crystal & system & functional & Eckart transmission coefficient for the highest-energy transition state at 100 °C & Eckart transmission coefficient for the highest-energy transition state at 200 °C & Eckart transmission coefficient for the highest-energy transition state at 300 °C & Eckart transmission coefficient for the highest-energy transition state at 400 °C \\
\hline
gas-phase abstraction Pt(acac)2 + CH3 → Pt(CH3C(O)CHC(CH2)O)(acac) + CH4 & acac: acetylacetonate & ωB97M-V//ωB97X-D3(BJ) & 7.4 & 3.2 & 2.2 & 1.8 \\
gas-phase reaction Ru(C2H5)Cp(CO) + Si(NH2)(OSiH3)3 → RuH(NHSi(OSiH3)3)(C2H5)Cp(CO) & second reactant: a molecular model of an amino group on oxide; surface modeled: silicon oxynitride & ωB97M-V//ωB97X-D3(BJ) & 1.8 & 1.4 & 1.3 & 1.2 \\
the gas-phase ligand exchange Ru(acac)2(CO)2 + Al(CH3)2Cl → Ru(acac)Cl(CO)2 + Al(acac)(CH3)2 & acac: acetylacetonate & ωB97M-V//ωB97X-D3(BJ) (ωB97X-V for some structures) & 1 & 1 & 1 & 1 \\
the gas-phase protolysis SiH3N(CH3)2 + CH3CH2OH → SiH2(N(CH3)2)(OCH2CH3) + H2 & - & ωB97M-V//ωB97X-D3(BJ) & 2.8 & 1.8 & 1.5 & 1.3 \\
homogeneous gas-phase protolytic reaction between SiH2ClCH3 and H2 producing SiH3Cl and CH4 & - & ωB97M-V//ωB97X-D3(BJ) & 3.6 & 2 & 1.6 & 1.4 \\
silyl-transfer reaction InCl3 + Si2Cl6 → In(SiCl3)Cl2 + SiCl4 in the gas phase & - & ωB97M-V//ωB97X-D3(BJ) & 1 & 1 & 1 & 1 \\
formation of WOF3 and GeH3F from WOF4 and GeH3 via gas-phase abstraction & - & ωB97M-V//ωB97X-D3(BJ) & 1.3 & 1.2 & 1.1 & 1.1 \\
gas-phase protolysis YCp3 + CH3OH → Y(CH3O)Cp2 + CpH & - & ωB97M-V//ωB97X-D3(BJ) & 1 & 1 & 1 & 1 \\